Calculated properties

transition state of the gas-phase reaction CoCp(CO)2 + Si(NH2)4 → Co(NH2)(CO)2 + Si(NH2)3(cyclo[CHCHCHCHCH]), triplet path; second reactant: a molecular model of an amino group; surface modeled: silicon nitride by ωB97X-D3(BJ) (remark: another of the model's groups binds in the highest saddle, which may lie too low) => Co-C distance (breaking bond) 3.01 Å, Co-C Mayer bond order (breaking bond) 0.06, Si-N distance (breaking bond) 1.80 Å, Si-N Mayer bond order (breaking bond) 0.91, Co-N distance (forming bond) 2.08 Å, Co-N Mayer bond order (forming bond) 0.46
(110) slab in vacuum with 7 cation layers cleaved from bulk rock-salt ZnO (space group Fm-3m), zero adsorbate coverage by r2SCAN+rVV10 (remark: not checked against measurements) => energy of the crystal that it was cut from relative to the bulk wurtzite (P63mc) phase 148.0 meV per cation
the gas-phase oxidative addition Ru(cymene) + NH3 → RuH(cymene)(NH2), cymene: p-cymene by PW6B95-D3(BJ)//ωB97X-D3(BJ) (ωB97X-V for some structures) (remark: the same calculation in ωB97M-V missed its lab check on activation energies) => activation enthalpy at 298 K (from separated reactants, triplet path) 10.9 kJ/mol
OH-covered monoclinic HfO2(-111) (2.3 terminal OH nm⁻², 2.3 bridging OH nm⁻²), band of the bend of OH bonded to Hf (one mode per cell) at the reacting site before the step OH* + EtSH → SEt* + H2O, cell covering 1.3 square nanometres by r2SCAN+rVV10 => share of the named motion in the band 78 %
Co_4 on bare Si(100)-p(2×2) with tilted (buckled) dimers, no reaction with the surface by HSE06+D3(BJ)//r2SCAN+rVV10 (remark: the same calculation in r2SCAN+rVV10 missed its lab check; an atom lies within the surface; may include a change of the surface itself; rests on an intact structure that is metastable against reacting with the surface; the program warned about an electronic state; its magnetic state differs between methods; the flat form isn't level) => energy of the heaped or upright form less the flat-lying form 0.50 eV
loss of Cl from Al(N(CH3)2)Cl* forming Al(N(CH3)2)* and Cl* over Al3Ta(110) (Al-terminated) by RPBE//rev-vdW-DF2 (remark: this method puts whole depositions too far uphill) => reaction energy (each species adsorbed separately) 0.74 eV
gas-phase reaction Cu(nacnac)(PF3) → Cu(nacnac) + PF3, nacnac: N,N'-dimethyl-2,4-pentanediiminato by a collision-limit estimate on ωB97M(2)//PBE0-D3(BJ) (remark: not checked against measurements) => log10 of an upper bound on the high-pressure rate constant in s⁻¹ (200 °C) 2.9, log10 of an upper bound on the high-pressure rate constant in s⁻¹ (300 °C) 5.6, log10 of an upper bound on the high-pressure rate constant in s⁻¹ (400 °C) 7.4
am-InGaZnO4, Zn atom (bonded to 3 O; 2.81 Å from the defect) at an O vacancy holding two H (charge +2; as one H on metal and a hydroxyl; the missing O was bonded to 2 Ga and 1 Zn; nearest metals Ga at 2.0 Å, Zn at 2.1 Å, Ga at 2.5 Å, Ga at 3.1 Å and In at 3.4 Å) by r²SCAN (remark: such values missed their lab check; a learned potential made the glass) => quadrupole coupling C_Q of ⁶⁷Zn 51.9 MHz, field-gradient asymmetry η 0.29
In-Ga-Zn oxide (amorphous, 2:1:3 metal atomic ratio), O atom (neighbours Ga at 1.86 Å (which has 4 O), Zn at 2.10 Å (4 O), Zn at 2.19 Å (4 O), In at 2.19 Å (5 O); 2.37 Å from the defect) at an O vacancy (charge 0; the missing O was bonded to 2 In, 1 Ga and 1 Zn; nearest metals In at 1.9 Å, In at 2.2 Å, Ga at 2.4 Å, Zn at 3.0 Å and Zn at 3.4 Å) by r2SCAN ΔSCF (remark: not checked against measurements; a learned potential made the glass; includes a lasting rearrangement of the glass) => core-level O 1s binding-energy shift (relative to its element's mean in the defect-free film) 0.29 eV
polar Pca2₁ phase of HfO2 with 18.8 cat.% Dy and compensating vacancies on 4.69% of O sites, fully relaxed, single Hf26Dy6O61 SQS by r²SCAN (remark: not checked against measurements; the polar phase is strongly distorted) => Hill bulk modulus 207 GPa, Hill shear modulus 90 GPa
gas-phase dissociative electron attachment e⁻ + Bi(vinyl)2 → Bi(vinyl)⁻ + C2H3 by PBE0-D3(BJ)//ωB97X-D3(BJ) (remark: not checked against measurements) => thermochemical threshold energy at 0 K 1.02 eV
wet-etch step in which aqueous HF2⁻ breaks the Si-O bond of the SiO2 cluster model SiF3-OSi(OH)3, 3 extra explicit H2O, [etchant] = 1 M, associative pathway by ωB97M-V/C-PCM//B3LYP-D4 (remark: this method missed its lab check; in ωB97M-V/SMD it lies below a neighboring minimum, so is no barrier from that side) => Gibbs energy of the third transition state relative to the separated reactants (H transfer, 25 °C) -38.7 kJ/mol
R3m-phase InGaZnO4 doped on the In site at Tl/(Tl + In) = 11.1 at.% (1.4×10²¹ Tl atoms/cm³), crystal with separate Ga and Zn layers, neutral dopants in a periodic supercell, undoped r2SCAN lattice parameters, without SOC by TASK on r2SCAN geometries (remark: not checked against measurements) => shift of the valence band edge on doping (aligned at the host's cores) 0.011 eV, spectral weight kept by the valence band edge 100 %, share of the valence band edge on Tl 0.1 %, shift of the conduction band edge on doping (aligned at the host's cores) -0.215 eV, spectral weight kept by the conduction band edge 93 %, share of the conduction band edge on Tl 13 %
one Sc atom on free-standing monolayer 1H-NbS2 with one S vacancy in the upper face by r2SCAN+rVV10 on rev-vdW-DF2 geometries (remark: not checked against measurements; noisy, as this method makes the sheet falsely magnetic) => barrier to pass through the sheet from where it lands (from above) 2.62 eV, barrier to pass through the sheet from where it lands (from below) 2.61 eV
gaseous Ta(NtBu)(NH2)⁺, doublet, cation of: amido(tert-butylimido)tantalum by ωB97X-D3(BJ) => shortest Ta-N distance (center to ligand) 1.712 Å, longest Ta-N distance (center to ligand) 1.915 Å, N-Ta-N angle 100 degrees
zinc-blende-type GaN alloyed with Mg and Zr at cation fractions of 8.33% and 8.33%, respectively, fully relaxed, single Ga40Mg4Zr4N48 SQS by GGA-PBEsol (remark: not checked against measurements) => energy relative to the wurtzite phase 17.4 meV per formula unit